{"formula": "alpha-quartz SiO2", "sg": "P3221", "case": "C on O's site next to C on O's site, charge 0, atom: C with 1 C at 1.39 Å and 2 Si at 1.87 to 1.89 Å, part of the defect", "xc": "r2SCAN ΔSCF", "remark": "such values missed their lab check", "core-level C 1s binding-energy shift (relative to C on Si's site at charge 0) [eV]": -7.90, "initial-state part of the C 1s shift (relative to C on Si's site at charge 0) [eV]": -6.58, "final-state (screening) part of the C 1s shift (relative to C on Si's site at charge 0) [eV]": -1.32}